{"compound": "K3Ag3As2", "space_group": "R-3m", "method": "HSE06 hybrid DFT", "theoretical least direct gap [eV]": 1.63}
{"compound": "Mg2MnSnO6", "space_group": "#148", "method": "r²SCAN+U+rVV10", "theoretical least direct gap [eV]": 2.51}